Formula & System & Method & E$_{mix}$ (reference: Sc$_{2}$Sb$_{2}$STe$_{5}$ and Sc$_{2}$As$_{2}$STe$_{5}$ sheets of the same type) [meV atom⁻¹] \\
\hline
Sc$_{2}$SbAsSTe$_{5}$ & two-dimensional (2D) nanosheet & DFT (PBEsol) & 7.912 \\